First-principles data

Formula & Case & Functional & Remark & Result \\
\hline
CH3C(CH)N* dissociation to CH2C(CH)N* + H* at the (111) surface of molybdenum & - & harmonic transition-state theory on r2SCAN+rVV10//rev-vdW-DF2 & the same calculation in rev-vdW-DF2 missed its lab check on barriers & log10 k_fwd (s⁻¹) at 200 °C 3.3; log10 k_fwd (s⁻¹) at 300 °C 4.9; log10 k_fwd (s⁻¹) at 400 °C 6.0; log10 kb (s⁻¹ per site, unit coverages) at 300 °C 3.5 \\
splitting of surface-bound AlH3(N(CH3)3) into surface-bound AlH3 and N(CH3)3 fragments on the (111) face of rhodium & - & harmonic transition-state theory on r2SCAN+rVV10//rev-vdW-DF2 & the same calculation in rev-vdW-DF2 missed its lab check on barriers; it probably has a faster way to split; the slab's lower magnetic state isn't used & log10 k_fwd (s⁻¹) at 200 °C -2.9; log10 k_fwd (s⁻¹) at 300 °C -0.1; log10 k_fwd (s⁻¹) at 400 °C 1.9; log10 kb (s⁻¹ per site, unit coverages) at 300 °C 3.0; log10 γ at 300 °C, γ = reaction probability per gas-surface collision 0.0 \\
the reaction acac* + H2O* → Hacac* + OH* on Ru(10-11) & Hacac: acetylacetone (enol), acac: acetylacetonate & harmonic transition-state theory on rev-vdW-DF2 & this method missed its lab check on barriers; the saddle is mainly another motion than the bond's breaking & log10 of the forward rate constant in s⁻¹ at 200 °C, per site at unit coverages 5.9; log10 of the forward rate constant in s⁻¹ at 300 °C, per site at unit coverages 6.9; log10 of the forward rate constant in s⁻¹ at 400 °C, per site at unit coverages 7.7; log10 kb (s⁻¹ per site, unit coverages) at 300 °C 8.6 \\
the reaction cyclo[CH(SiH2)CHCHCHCH]* → (Cp)* + SiH2* on Si-terminated hexagonal MoSi2(10-11) & - & harmonic transition-state theory on r2SCAN+rVV10//rev-vdW-DF2 & the same calculation in rev-vdW-DF2 missed its lab check on barriers; no saddle was found on the path & log10 k_fwd (s⁻¹) at 200 °C 4.7; log10 k_fwd (s⁻¹) at 300 °C 6.6; log10 k_fwd (s⁻¹) at 400 °C 7.9; log10 kb (s⁻¹ per site, unit coverages) at 300 °C 7.6 \\